r2SCAN gives Sr2NiCu3Sn4 (P-4m2) an average volume per atom of 21.8 Å^3/atom.